Ir(111) (clean surface), surface Ir atom (bonded to 9 Ir, and to Se of the adsorbate; 0.1 Å above the adsorbate-free surface's top heavy atom) beside intact adsorbed H2Se, θ = 0.98 nm⁻²
functional: r2SCAN on r2SCAN+rVV10 geometries
remark: at best metastable, as a reacted form is lower
ground-state q_Bader(Ir): -0.07 e
Bader charge of Ir with the core hole (hole charge included): -0.21 e